Within r2SCAN+rVV10, Cs$_{2}$Pd$_{3}$Se$_{4}$ (space group Fmmm) is found to have an electron effective mass along a of 0.71 m₀, an electron m* (∥ c) of 1.3 m₀ and an electron effective mass along [010] of 1.5 m₀.
Within r2SCAN+U, MgNi$_{2}$TeO$_{6}$ (space group P2$_{1}$/c) is found to have an electron m* (∥ c) of 0.38 m₀, a m$_{e}$* (⊥ bc) of 0.40 m₀ and an electron effective mass along [010] of 0.43 m₀.
Within DFT (r2SCAN), Cu$_{2}$ZrSe$_{3}$ (space group C2/m) is found to have an electron effective mass along [010] of 0.38 m₀, a conduction-band effective mass at 12° from [101] of 1.1 m₀ and an electron effective mass at 25° from the c axis of 3.1 m₀.
Within DFT (r2SCAN), SrCaMgSi$_{2}$O$_{7}$ (space group P2$_{1}$) is found to have a conduction-band effective mass at 3° from the a axis of 0.51 m₀ and an effective mass of electrons in the plane perpendicular to that direction of 0.47 m₀.
Within DFT (r2SCAN), Tb(SO$_{4}$)F·H$_{2}$O (space group P2$_{1}$/c) is found to have an electron m* (∥ c) of 1.4 m₀, an electron effective mass along [010] of 3.3 m₀ and a m$_{e}$* (⊥ bc) of 3.8 m₀.
tetragonal Tl2TiI2Br4 (space group I4/mmm) was studied in r2SCAN+rVV10, where its m$_{n}$* parallel to the (001) plane equals 3.1 m₀ and its electron m* (∥ c) equals 1.2 m₀.
RbAg$_{2}$FeV$_{2}$O$_{8}$ (space group P$\bar{3}$) was studied in r2SCAN+U, where its m$_{n}$* parallel to the (001) plane equals 3.8 m₀ and its electron m* (∥ c) equals 32 m₀.
AcMgTcO6 (space group P312) was studied in DFT (r2SCAN), where its m$_{n}$* parallel to the (001) plane equals 1.4 m₀ and its electron m* (∥ c) equals 1.1 m₀.
ZnTaNbO$_{6}$ (space group P2$_{1}$2$_{1}$2) was studied in DFT (r2SCAN), where its electron effective mass along a equals 5.4 m₀, its electron effective mass along [010] equals 13 m₀ and its electron m* (∥ c) equals 36 m₀.
Within DFT (r2SCAN), RbBa(BF$_{4}$)F$_{2}$ (space group P1) is found to have an effective mass of electrons at an angle of 11° to the normal of the ab plane of 0.57 m₀, a conduction-band effective mass at 7° from [110] of 0.63 m₀ and a conduction-band effective mass at 11° from [1$\bar{1}$0] of 0.66 m₀.
Within r2SCAN+rVV10, C$_{40}$H$_{34}$N$_{4}$ (space group P$\bar{1}$) is found to have an electron effective mass along [010] of 0.58 m₀ and an electron effective mass at 12° from the normal to the bc plane of 49 m₀.
KYHP3O10 (space group P-1) was studied in DFT (r2SCAN), where its electron effective mass at 9° from the c axis equals 0.51 m₀, its conduction-band effective mass at 14° to the b direction equals 0.54 m₀ and its electron effective mass at 13° from the normal to the bc plane equals 0.61 m₀.
Within r2SCAN+rVV10, MnAl2Te4 (space group P-42m) is found to have a m$_{n}$* parallel to the (001) plane of 0.88 m₀ and an electron m* (∥ c) of 0.46 m₀.
Rb$_{2}$B$_{10}$O$_{14}$(OH)$_{4}$·H$_{2}$O (space group P$\bar{1}$) was studied in DFT (r2SCAN), where its conduction-band effective mass at 14° from the a axis equals 0.53 m₀, its conduction-band effective mass at 14° to the b direction equals 0.56 m₀ and its effective mass of electrons at an angle of 5° to the normal of the ab plane equals 0.64 m₀.
C$_{13}$H$_{13}$NOSe (space group P$\bar{1}$) was studied in r2SCAN+rVV10, where its conduction-band effective mass at 5° from [1$\bar{1}$0] equals 15 m₀, its conduction-band effective mass at 31° from [110] equals 19 m₀ and its electron effective mass at 17° from the c axis equals 31 m₀.
PrCdAsO (space group P4/nmm) was studied in DFT (r2SCAN), where its m$_{n}$* parallel to the (001) plane equals 0.47 m₀ and its electron m* (∥ c) equals 0.46 m₀.